- In4Cu4Se7S (#44): WC (remark: doubtful: it includes the strain energy of another functional's geometry) energy of mixing from CuInS2 and CuInSe2 in the P-4m2 structure 2.345 meV/atom